DFT results

Within PET-OMat-S (machine-learned potential), CdZn2O3 (space group Cm) (+1.2% biaxial strain in the (001) plane) is found to have a cell volume per atom of 14 Å³/atom.